Relaxed structures from a DFT study of these cases:
- an N dangling bond (backed by three Ga) with O in place of the N near the interface of SiO2 on the polar faces of Al0.25Ga0.75N
- an N dangling bond (backed by three Ga) near the interface of SiO2 on the polar faces of Al0.25Ga0.75N

They can include metastable forms and reference structures, such as a clean host or a free molecule. Learned potentials proposed many of the starting structures, and made any amorphous part.

A periodic cell (Al20Ga59H5N74O74Si33), relaxed in HSE06:
265
Lattice="11.4786 0 0 -0.4415 11.4701 0 0.8757 -0.6175 24.9292" pbc="T T T"
N 8.499 7.177 0.496
N 2.312 8.836 0.459
N 4.635 11.078 0.601
N 9.395 4.141 0.69
N 3.307 5.708 0.728
N 0.17 6.438 0.719
N 5.43 7.928 0.701
N 6.253 4.867 0.754
N 1.88 0.406 0.882
N 10.355 1.136 0.937
N 1.041 3.386 0.857
N 10.759 9.561 0.856
N 7.79 10.333 0.864
N 4.153 2.68 0.958
O 7.229 1.916 1.067
Ga 10.301 7.708 1.239
Ga 4.106 9.303 1.224
Ga 6.801 0.095 1.342
Ga 3.744 0.842 1.326
Ga 11.157 4.691 1.343
Ga 8.035 5.406 1.256
Ga 1.934 7.027 1.275
Ga 7.225 8.514 1.314
Al 1.059 10.056 1.29
Ga 9.019 2.398 1.434
Ga 2.799 3.963 1.427
Al 5.032 6.163 1.38
Al 9.493 10.853 1.45
Al 0.588 1.649 1.462
Ga 5.905 3.175 1.535
N 8.041 5.449 3.246
N 10.281 7.719 3.217
N 4.113 9.228 3.224
N 1.108 9.979 3.207
N 6.779 0.084 3.302
N 3.73 0.854 3.296
N 0.631 1.642 3.324
N 11.175 4.69 3.288
N 5.015 6.217 3.281
N 1.981 7.012 3.26
N 7.167 8.483 3.261
N 9.452 10.794 3.32
N 8.989 2.41 3.371
N 5.908 3.211 3.439
N 2.813 3.995 3.361
Ga 1.954 0.325 3.879
Ga 10.333 1.122 3.94
Ga 1.035 3.436 3.946
Ga 9.399 4.215 3.936
Al 6.327 4.98 3.932
Al 3.269 5.747 3.91
Ga 0.172 6.481 3.876
Ga 8.52 7.222 3.897
Al 5.429 7.988 3.866
Al 2.392 8.758 3.885
Ga 10.789 9.498 3.866
Ga 7.664 10.275 3.917
Ga 4.581 11.02 3.921
Ga 7.216 1.87 3.959
Ga 4.122 2.654 3.958
N 1.943 0.34 5.824
N 6.332 4.977 5.824
N 3.239 5.756 5.812
N 8.529 7.248 5.849
N 5.421 8.027 5.778
N 2.41 8.739 5.812
N 10.781 9.511 5.813
N 10.326 1.112 5.871
N 7.197 1.839 5.901
N 4.116 2.649 5.894
N 1 3.444 5.877
N 9.447 4.218 5.879
N 0.192 6.452 5.85
N 7.628 10.309 5.874
N 4.603 11.009 5.886
Al 1.934 6.982 6.42
Al 4.149 9.254 6.448
Ga 9.437 10.779 6.448
Al 6.771 0.088 6.481
Ga 3.703 0.839 6.479
Ga 0.623 1.622 6.472
Ga 8.985 2.398 6.454
Ga 5.903 3.187 6.485
Ga 2.784 3.96 6.456
Al 11.19 4.697 6.454
Ga 8.085 5.467 6.52
Ga 5.016 6.25 6.501
Ga 10.309 7.743 6.458
Ga 7.18 8.508 6.494
Ga 1.061 10.032 6.453
N 11.189 4.667 8.337
N 1.935 6.961 8.323
N 6.765 0.107 8.377
N 3.677 0.884 8.433
N 0.655 1.577 8.414
N 8.982 2.385 8.373
N 5.87 3.228 8.44
N 2.814 3.92 8.39
N 10.282 7.77 8.404
N 4.184 9.231 8.361
N 1.072 10.093 8.418
N 9.444 10.766 8.383
N 8.04 5.444 8.47
N 5.066 6.247 8.494
N 7.139 8.481 8.459
Al 4.121 2.677 8.934
Ga 0.123 6.462 8.934
Ga 2.388 8.761 8.909
Al 1.96 0.368 9.042
Ga 10.314 1.101 8.966
Ga 7.212 1.91 9.017
Ga 1.037 3.39 9.034
Ga 9.421 4.165 9.014
Ga 3.282 5.684 9.026
Ga 7.663 10.282 8.997
Ga 4.567 11.04 9.019
Al 6.324 4.952 9.132
Ga 8.519 7.24 9.102
Al 5.428 8.008 9.147
Ga 10.783 9.536 9.072
N 4.09 2.725 10.771
N 2.364 8.688 10.844
N 10.302 1.116 10.869
N 9.437 4.105 10.924
N 0.16 6.487 10.857
N 7.698 10.291 10.914
N 1.994 0.386 10.993
N 7.257 1.914 10.966
N 0.994 3.308 10.978
N 3.207 5.723 11.009
N 8.539 7.243 11.041
N 4.534 11.021 11.008
N 6.317 4.931 11.094
N 5.347 8.079 11.137
N 10.831 9.579 11.071
Al 1.88 6.953 11.163
Ga 6.797 0.112 11.512
Ga 3.803 0.997 11.482
Al 0.55 1.537 11.548
Al 9.025 2.368 11.542
Ga 11.2 4.672 11.517
Ga 9.437 10.832 11.532
Ga 5.823 3.08 11.571
Ga 2.751 3.891 11.642
Al 3.946 9.332 11.648
Ga 1.18 10.048 11.562
Ga 8.164 5.406 11.656
Ga 10.336 7.737 11.732
Ga 7.222 8.542 11.677
Ga 4.975 6.217 11.794
O 5.076 1.996 13.029
O 2.685 9.722 13.104
O 11.712 0.942 13.161
O 9.318 2.133 13.232
H 2.806 3.783 13.165
O 6.935 -0.07 13.281
O 11.379 5.147 13.252
H 10.545 7.849 13.251
O 8.693 5.253 13.372
O 7.526 8.921 13.444
O 4.974 6.057 13.621
O 9.08 11.042 13.719
Si 10.298 1.08 13.941
Si 7.497 10.412 14.028
Si 10.079 5.236 14.183
Si 5.203 2.275 14.639
O 3.271 7.695 14.654
Si 3 9.275 14.685
O 6.374 3.417 14.78
O 4.379 10.052 14.923
Si 4.138 6.354 14.964
O 3.729 2.71 15.145
O 10.164 4 15.214
O 2.998 5.221 15.23
O 10.085 6.546 15.171
O 10.632 1.457 15.473
O 6.917 10.477 15.549
O 5.611 1.018 15.552
O 1.156 3.229 15.679
Si 2.687 3.745 15.816
O 1.871 9.545 15.811
O 7.747 5.58 15.895
Si 5.374 10.921 15.851
Si 11.07 2.947 15.999
Si 7.119 4.068 16.072
O 5.043 6.562 16.333
Si 8.941 6.657 16.287
O 8.631 8.253 16.525
O 10.911 9.643 16.649
O 8.138 3.006 16.734
O 5.929 4.259 17.158
Si 0.959 9.385 17.158
O 4.902 10.578 17.349
O 2.967 3.793 17.384
Si 9.464 9.381 17.353
O 10.624 3.046 17.565
O 8.602 10.729 17.631
Si 5.585 5.755 17.667
O 9.459 6.166 17.741
O 1.073 7.931 17.911
Si 9.071 2.958 18.069
O 1.425 10.529 18.228
O 6.914 6.268 18.494
Si 3.123 4.607 18.746
O 4.382 5.63 18.727
O 9.869 8.904 18.85
Si 5.375 -0.457 18.904
O 8.88 1.579 18.864
Si 8.425 5.766 18.921
Si 8.47 0.032 18.958
O 1.821 5.538 18.978
O 4.487 0.888 19.112
O 8.582 4.155 19.06
O 6.899 -0.072 19.18
Si 1.377 7.063 19.274
Si 1.681 -0.382 19.751
O 3.383 3.423 19.801
O 4.446 9.728 19.784
O 2.094 1.167 19.95
O 2.603 7.809 20.011
Si 3.575 1.846 20.068
Si 9.949 9.835 20.182
O 11.19 10.856 20.178
O 8.904 6.484 20.28
O 11.572 6.893 20.27
O 8.66 10.784 20.267
Si 3.268 9.103 20.712
O 2.143 10.259 20.799
Si 10.178 7.122 21.051
O 10.03 8.713 21.32
O 4.314 1.878 21.499
O 5.789 -0.254 22.091
O 3.641 8.659 22.235
Si 5.225 1.152 22.592
O 10.09 6.467 22.561
O 5.392 4.227 23.235
O 6.143 8.655 23.2
O 11.477 4.301 23.311
O 1.58 7.304 23.262
O 6.398 1.935 23.381
O 10.236 1.931 23.355
O 8.782 4.1 23.391
O 2.78 4.697 23.356
O 7.404 6.273 23.406
O 1.548 0.866 23.534
Ga 6.04 10.404 23.533
O 8.217 -0.545 23.623
O 4.68 6.626 23.561
O 8.739 8.339 23.593
Si 2.721 8.373 23.558
O 10.347 10.345 23.641
O 4.123 0.64 23.741
Ga 7.034 3.669 23.729
Ga 1.218 5.566 23.693
Si 8.958 6.753 23.684
O 2.019 9.851 23.69
Si 10.212 3.461 23.796
Ga 11.274 0.594 23.881
Si 4.229 5.081 23.854
Si 6.157 7.245 23.853
Si 8.874 9.864 24.023
Si 2.718 -0.068 24.053
H 1.943 2.746 24.763
H 11.581 9.046 24.766
H 5.142 2.092 24.874

A periodic cell (Al20Ga59H5N74O74Si33, charge +1, net moment 1 μB), relaxed in HSE06:
265
Lattice="11.4786 0 0 -0.4415 11.4701 0 0.8757 -0.6175 24.9292" pbc="T T T"
N 8.503 7.176 0.492
N 2.315 8.834 0.456
N 4.639 11.077 0.598
N 9.4 4.139 0.689
N 3.312 5.706 0.725
N 0.175 6.436 0.72
N 5.434 7.927 0.698
N 6.258 4.865 0.753
N 1.884 0.404 0.88
N 10.358 1.134 0.937
N 1.044 3.384 0.857
N 10.763 9.559 0.854
N 7.794 10.33 0.86
N 4.158 2.677 0.957
O 7.234 1.913 1.066
Ga 10.306 7.707 1.236
Ga 4.11 9.302 1.219
Ga 6.805 0.093 1.338
Ga 3.748 0.839 1.323
Ga 11.162 4.688 1.343
Ga 8.04 5.404 1.253
Ga 1.939 7.025 1.273
Ga 7.229 8.512 1.311
Al 1.063 10.054 1.288
Ga 9.023 2.396 1.432
Ga 2.803 3.961 1.423
Al 5.036 6.161 1.376
Al 9.497 10.851 1.448
Al 0.592 1.646 1.46
Ga 5.909 3.172 1.532
N 8.046 5.447 3.245
N 10.286 7.716 3.217
N 4.117 9.225 3.222
N 1.112 9.976 3.208
N 6.784 0.08 3.301
N 3.734 0.851 3.294
N 0.635 1.638 3.324
N 11.179 4.688 3.29
N 5.019 6.214 3.278
N 1.985 7.009 3.261
N 7.172 8.481 3.26
N 9.457 10.791 3.319
N 8.995 2.407 3.372
N 5.912 3.208 3.437
N 2.818 3.992 3.36
Ga 1.958 0.322 3.874
Ga 10.337 1.118 3.935
Ga 1.04 3.432 3.94
Ga 9.404 4.212 3.931
Al 6.331 4.977 3.924
Al 3.274 5.745 3.904
Ga 0.177 6.479 3.871
Ga 8.525 7.22 3.891
Al 5.434 7.986 3.858
Al 2.396 8.755 3.881
Ga 10.793 9.495 3.862
Ga 7.669 10.272 3.912
Ga 4.586 11.017 3.914
Ga 7.221 1.867 3.953
Ga 4.126 2.65 3.951
N 1.947 0.335 5.823
N 6.336 4.973 5.82
N 3.244 5.753 5.81
N 8.534 7.244 5.849
N 5.427 8.024 5.773
N 2.415 8.736 5.813
N 10.784 9.507 5.815
N 10.33 1.106 5.872
N 7.202 1.835 5.899
N 4.121 2.644 5.891
N 1.005 3.439 5.875
N 9.451 4.213 5.879
N 0.197 6.449 5.853
N 7.635 10.306 5.875
N 4.609 11.006 5.884
Ga 8.99 2.392 6.445
Ga 2.79 3.956 6.443
Al 11.195 4.692 6.444
Al 1.94 6.979 6.413
Al 4.156 9.252 6.439
Ga 1.065 10.028 6.445
Ga 9.442 10.775 6.445
Al 6.776 0.085 6.473
Ga 3.707 0.835 6.47
Ga 0.627 1.617 6.463
Ga 5.908 3.181 6.473
Ga 8.088 5.463 6.507
Ga 5.021 6.248 6.488
Ga 10.313 7.739 6.452
Ga 7.185 8.506 6.484
N 11.195 4.662 8.334
N 1.943 6.959 8.327
N 6.773 0.104 8.376
N 3.679 0.877 8.43
N 0.658 1.572 8.412
N 8.988 2.378 8.371
N 5.875 3.221 8.434
N 2.821 3.915 8.382
N 10.286 7.764 8.412
N 4.194 9.227 8.357
N 1.072 10.087 8.42
N 9.452 10.76 8.392
N 8.042 5.44 8.465
N 5.072 6.247 8.487
N 7.146 8.479 8.457
Al 4.126 2.669 8.922
Ga 0.132 6.457 8.915
Ga 2.398 8.764 8.895
Al 1.962 0.362 9.034
Ga 10.321 1.099 8.962
Ga 7.217 1.906 9.007
Ga 1.048 3.382 9.014
Ga 9.422 4.161 8.989
Ga 3.294 5.676 9.01
Ga 7.667 10.278 8.989
Ga 4.572 11.037 9.005
Al 6.322 4.945 9.113
Ga 8.516 7.235 9.086
Al 5.436 8.005 9.138
Ga 10.789 9.529 9.066
N 4.091 2.717 10.763
N 2.378 8.691 10.834
N 10.309 1.115 10.876
N 9.439 4.11 10.907
N 0.179 6.477 10.857
N 7.704 10.287 10.913
N 1.991 0.378 10.992
N 7.266 1.912 10.965
N 1.004 3.304 10.966
N 3.222 5.718 11
N 8.526 7.228 11.044
N 4.539 11.02 10.999
N 6.308 4.922 11.08
Al 1.905 6.955 11.126
N 5.361 8.08 11.144
N 10.839 9.563 11.112
Ga 6.798 0.11 11.498
Ga 3.799 0.988 11.459
Al 0.56 1.538 11.546
Al 9.031 2.373 11.527
Ga 11.212 4.663 11.459
Ga 9.438 10.832 11.518
Ga 5.823 3.071 11.557
Ga 2.763 3.889 11.629
Ga 8.142 5.389 11.608
Al 3.958 9.332 11.636
Ga 1.2 10.04 11.568
Ga 10.338 7.717 11.709
Ga 7.23 8.548 11.684
Ga 4.981 6.217 11.785
O 5.084 2 13.026
O 2.686 9.72 13.099
O 11.727 0.988 13.178
O 9.358 2.228 13.232
H 2.799 3.792 13.155
O 11.315 5.115 13.23
O 6.927 -0.093 13.268
O 8.607 5.19 13.368
O 7.629 8.936 13.45
O 4.994 6.085 13.621
O 9.079 11.111 13.743
Si 10.309 1.14 13.938
Si 7.515 10.434 14.03
Si 10.002 5.113 14.105
H 10.041 7.428 14.506
Si 5.189 2.267 14.633
O 3.265 7.699 14.667
Si 2.999 9.28 14.679
O 6.355 3.417 14.799
O 4.379 10.051 14.922
Si 4.146 6.364 14.957
O 3.714 2.701 15.139
O 9.975 6.626 15.061
O 3.01 5.226 15.211
O 10.174 4.15 15.354
O 5.612 1.017 15.548
O 10.614 1.55 15.471
O 6.918 10.476 15.545
O 1.152 3.285 15.705
Si 2.703 3.759 15.818
O 1.853 9.549 15.792
O 7.73 5.579 15.855
Si 5.373 10.92 15.851
Si 11.081 3 16.051
Si 7.096 4.051 16.088
O 5.049 6.56 16.334
Si 8.816 6.681 16.333
O 8.616 8.279 16.5
O 10.896 9.618 16.619
O 8.155 3.025 16.738
O 5.941 4.27 17.192
Si 0.957 9.392 17.15
O 4.903 10.577 17.347
O 3.014 3.815 17.378
Si 9.46 9.413 17.358
O 10.629 3.063 17.609
O 8.6 10.755 17.627
Si 5.578 5.77 17.68
O 9.461 6.163 17.701
O 1.062 7.935 17.896
Si 9.069 2.964 18.091
O 1.401 10.544 18.209
O 6.943 6.304 18.448
Si 3.132 4.616 18.754
O 4.396 5.642 18.754
O 9.854 8.911 18.84
Si 5.364 -0.448 18.902
O 8.873 1.589 18.879
O 1.825 5.547 18.948
Si 8.433 5.779 18.925
Si 8.458 0.042 18.969
O 4.476 0.898 19.096
O 8.578 4.174 19.064
O 6.889 -0.055 19.171
Si 1.383 7.069 19.264
Si 1.671 -0.374 19.743
O 3.373 3.428 19.802
O 4.439 9.738 19.78
O 2.09 1.17 19.945
O 2.613 7.813 19.987
Si 3.571 1.849 20.07
Si 9.945 9.842 20.183
O 11.172 10.874 20.151
O 8.922 6.513 20.257
O 11.577 6.893 20.255
O 8.645 10.776 20.265
Si 3.264 9.105 20.708
O 2.123 10.248 20.78
Si 10.197 7.129 21.057
O 10.051 8.72 21.313
O 4.32 1.877 21.491
O 5.788 -0.255 22.089
O 3.636 8.655 22.223
Si 5.228 1.153 22.592
O 10.089 6.463 22.551
O 5.399 4.229 23.229
O 6.143 8.655 23.194
O 11.478 4.306 23.307
O 1.581 7.301 23.257
O 6.403 1.935 23.375
O 10.24 1.932 23.351
O 8.787 4.104 23.389
O 2.786 4.693 23.352
O 7.406 6.274 23.4
O 1.55 0.864 23.53
Ga 6.043 10.402 23.532
O 8.22 -0.548 23.616
O 4.68 6.626 23.559
O 8.748 8.338 23.583
Si 2.723 8.369 23.556
O 10.35 10.346 23.635
O 4.123 0.645 23.738
Ga 7.039 3.669 23.729
Ga 1.226 5.561 23.697
Si 8.959 6.751 23.682
O 2.027 9.851 23.683
Si 10.217 3.462 23.795
Si 6.158 7.245 23.85
Ga 11.276 0.595 23.882
Si 4.234 5.08 23.851
Si 8.878 9.863 24.02
Si 2.721 -0.069 24.051
H 1.946 2.743 24.763
H 11.585 9.044 24.764
H 5.145 2.089 24.873

A periodic cell (Al20Ga59H5N74O74Si33, charge +2), relaxed in HSE06:
265
Lattice="11.4786 0 0 -0.4415 11.4701 0 0.8757 -0.6175 24.9292" pbc="T T T"
N 8.501 7.173 0.496
N 2.314 8.831 0.458
N 4.638 11.075 0.598
N 9.399 4.138 0.694
N 3.31 5.705 0.728
N 0.174 6.435 0.725
N 5.432 7.926 0.699
N 6.257 4.864 0.757
N 1.883 0.401 0.882
N 10.357 1.131 0.941
N 1.043 3.383 0.86
N 10.762 9.556 0.859
N 7.794 10.328 0.868
N 4.156 2.676 0.957
O 7.233 1.912 1.072
Ga 10.304 7.704 1.235
Ga 4.108 9.301 1.214
Ga 6.804 0.092 1.331
Ga 3.747 0.838 1.316
Ga 11.161 4.687 1.342
Ga 8.038 5.402 1.25
Ga 1.938 7.023 1.271
Ga 7.227 8.51 1.308
Al 1.062 10.052 1.285
Ga 9.022 2.394 1.429
Ga 2.802 3.96 1.42
Al 5.035 6.16 1.373
Al 9.497 10.849 1.448
Al 0.591 1.645 1.456
Ga 5.907 3.17 1.529
N 10.285 7.714 3.225
N 4.116 9.224 3.223
N 1.11 9.975 3.212
N 6.783 0.08 3.301
N 3.733 0.85 3.294
N 0.634 1.637 3.325
N 11.18 4.687 3.296
N 8.046 5.446 3.25
N 5.018 6.213 3.279
N 1.983 7.007 3.267
N 7.172 8.478 3.264
N 9.458 10.79 3.326
N 8.994 2.405 3.374
N 5.911 3.205 3.439
N 2.817 3.99 3.361
Ga 1.958 0.323 3.866
Ga 10.338 1.12 3.93
Ga 7.22 1.865 3.947
Ga 4.125 2.648 3.945
Ga 1.041 3.429 3.935
Ga 9.402 4.209 3.924
Al 6.329 4.974 3.918
Al 3.274 5.742 3.898
Ga 0.177 6.477 3.868
Ga 8.524 7.218 3.888
Al 5.432 7.985 3.851
Al 2.397 8.754 3.875
Ga 10.793 9.494 3.859
Ga 7.667 10.272 3.903
Ga 4.585 11.017 3.907
N 1.946 0.336 5.824
N 6.334 4.97 5.819
N 3.244 5.75 5.812
N 5.424 8.023 5.771
N 2.415 8.737 5.816
N 10.783 9.505 5.826
N 10.331 1.108 5.874
N 7.203 1.835 5.9
N 4.12 2.643 5.891
N 1.005 3.436 5.876
N 9.451 4.21 5.88
N 0.196 6.449 5.87
N 8.534 7.242 5.861
N 7.634 10.307 5.875
N 4.608 11.006 5.884
Ga 8.988 2.39 6.442
Ga 2.79 3.952 6.437
Al 11.194 4.683 6.434
Al 1.947 6.98 6.403
Ga 10.312 7.739 6.444
Al 4.157 9.254 6.43
Ga 1.07 10.031 6.429
Ga 9.437 10.781 6.429
Al 6.774 0.086 6.467
Ga 3.708 0.834 6.463
Ga 0.628 1.617 6.461
Ga 5.905 3.178 6.465
Ga 8.086 5.452 6.492
Ga 5.022 6.246 6.477
Ga 7.178 8.51 6.467
N 11.194 4.652 8.334
N 1.954 6.961 8.328
N 6.774 0.103 8.375
N 3.679 0.876 8.43
N 0.658 1.572 8.42
N 8.989 2.38 8.377
N 5.873 3.218 8.434
N 2.818 3.911 8.383
N 10.285 7.765 8.449
N 4.193 9.23 8.354
N 1.076 10.093 8.419
N 9.448 10.767 8.388
N 8.038 5.428 8.462
N 5.076 6.245 8.484
N 7.136 8.484 8.451
Al 4.125 2.666 8.918
Ga 0.158 6.437 8.857
Ga 2.403 8.772 8.888
Al 1.967 0.369 9.035
Ga 10.32 1.103 8.962
Ga 7.215 1.906 9.002
Ga 1.05 3.378 9.019
Ga 9.422 4.157 8.993
Ga 3.306 5.666 8.999
Ga 8.474 7.222 9.031
Ga 10.797 9.565 9.011
Ga 7.664 10.282 8.984
Ga 4.572 11.04 9
Al 6.316 4.937 9.108
Al 5.428 8.004 9.129
N 4.089 2.717 10.762
N 0.196 6.48 10.833
N 2.381 8.698 10.831
N 10.313 1.101 10.878
N 9.444 4.113 10.922
N 7.708 10.282 10.908
N 1.99 0.377 10.996
N 7.269 1.912 10.964
N 0.997 3.313 10.984
N 3.225 5.713 10.991
N 8.517 7.22 11.033
N 4.54 11.02 10.999
N 6.309 4.923 11.081
Al 1.93 6.962 11.096
N 5.363 8.075 11.141
N 10.841 9.548 11.165
Ga 10.316 7.724 11.258
Ga 6.797 0.111 11.493
Ga 3.805 0.99 11.471
Al 9.034 2.363 11.527
Ga 11.211 4.664 11.484
Al 0.56 1.535 11.551
Ga 5.822 3.066 11.557
Ga 2.769 3.887 11.633
Ga 8.131 5.368 11.621
Al 3.966 9.334 11.632
Ga 1.226 10.049 11.598
Ga 9.424 10.836 11.556
Ga 7.212 8.561 11.685
Ga 4.978 6.214 11.79
O 5.078 1.992 13.021
O 2.66 9.731 13.098
O 11.729 0.971 13.178
O 9.367 2.218 13.229
H 2.799 3.806 13.16
O 11.278 5.309 13.211
O 6.927 -0.104 13.261
O 8.595 5.244 13.383
O 7.634 8.927 13.44
O 4.979 6.083 13.621
O 9.078 11.099 13.721
Si 10.312 1.129 13.941
Si 7.508 10.421 14.03
Si 9.988 5.153 14.115
Si 5.193 2.269 14.629
O 3.242 7.702 14.643
Si 2.987 9.285 14.682
O 6.361 3.419 14.778
O 4.369 10.054 14.909
Si 4.127 6.37 14.956
O 3.724 2.714 15.137
O 9.966 6.634 15.112
O 2.989 5.233 15.213
O 10.203 4.097 15.271
H 10.814 7.043 15.327
O 5.617 1.016 15.538
O 10.619 1.518 15.476
O 6.909 10.467 15.54
O 1.159 3.267 15.692
Si 2.704 3.758 15.823
O 7.725 5.601 15.826
O 1.84 9.544 15.795
Si 5.364 10.918 15.849
Si 11.087 2.977 16.037
Si 7.088 4.068 16.07
O 5.029 6.579 16.329
Si 8.767 6.71 16.361
O 8.573 8.301 16.532
O 10.885 9.572 16.597
O 8.158 3.06 16.722
O 5.927 4.29 17.163
Si 0.944 9.387 17.159
O 4.882 10.577 17.339
O 3.001 3.821 17.381
Si 9.449 9.427 17.366
O 10.621 3.086 17.586
O 8.613 10.784 17.617
Si 5.561 5.782 17.672
O 9.441 6.179 17.709
O 1.051 7.915 17.877
Si 9.063 2.985 18.081
O 1.368 10.538 18.218
O 6.933 6.313 18.429
O 4.386 5.649 18.75
Si 3.124 4.618 18.761
O 9.863 8.939 18.845
Si 5.359 -0.447 18.898
O 8.863 1.61 18.863
Si 8.417 5.79 18.937
Si 8.456 0.06 18.961
O 1.816 5.547 18.958
O 6.888 -0.056 19.145
O 4.474 0.9 19.097
O 8.57 4.186 19.063
Si 1.371 7.07 19.267
Si 1.663 -0.365 19.755
O 3.378 3.431 19.804
O 4.439 9.737 19.774
O 2.086 1.18 19.934
O 2.596 7.829 19.976
Si 3.57 1.851 20.072
O 11.558 6.906 20.248
Si 9.938 9.862 20.196
O 11.17 10.888 20.182
O 8.901 6.529 20.264
O 8.64 10.799 20.259
Si 3.261 9.111 20.706
O 2.13 10.263 20.781
Si 10.182 7.14 21.062
O 10.03 8.731 21.318
O 4.311 1.874 21.496
O 5.792 -0.252 22.082
O 3.632 8.652 22.218
Si 5.227 1.151 22.592
O 10.084 6.466 22.551
O 5.399 4.232 23.23
O 6.138 8.653 23.193
O 11.476 4.305 23.31
O 1.58 7.297 23.258
O 6.399 1.936 23.379
O 10.235 1.93 23.359
O 8.787 4.108 23.396
O 2.783 4.688 23.356
O 7.402 6.271 23.402
O 1.549 0.861 23.535
Ga 6.042 10.402 23.525
O 8.219 -0.549 23.628
O 4.673 6.628 23.562
O 8.741 8.334 23.593
Si 2.723 8.364 23.554
O 10.349 10.342 23.642
O 4.126 0.635 23.74
Ga 7.037 3.668 23.727
Ga 1.225 5.559 23.696
Si 8.954 6.747 23.684
O 2.026 9.845 23.688
Si 10.215 3.461 23.797
Si 6.154 7.244 23.849
Ga 11.274 0.592 23.881
Si 4.231 5.079 23.851
Si 8.877 9.86 24.026
Si 2.721 -0.073 24.051
H 1.943 2.744 24.765
H 11.582 9.042 24.769
H 5.146 2.089 24.873
